OH-terminated amorphous SiO2 (4.1 OH nm⁻²), reaction O-H* + SiMe3(NMe2) → O-SiMe3* + HNMe2 (SiMe3(NMe2) = (dimethylamino)trimethylsilane), supercell area of 1.45 nm²
functional: r2SCAN+rVV10
remark: this method missed its lab check on barriers; one patch of a glass that a learned potential made; the saddle may be that of another motion; the slab has a lower form
activation energy from the adsorbed state: 0.54 eV
transition-state energy referenced to the reactants at infinite separation: -0.54 eV

otherwise H-covered Si(001)-2×1, reaction PH2* + H* → PH* + H2(g) (elimination from an adsorbed fragment; the group's H leaves with the other site's H, and its P atom bonds to that site) at neighbouring atoms of two dimers in one row (Si-PH2 and Si-H), 2.36 nm² cell
functional: HSE06-D3(BJ)//r2SCAN+rVV10
remark: not checked against measurements
activation barrier: 2.42 eV
ΔE‡_rev (adsorbed products): 0.83 eV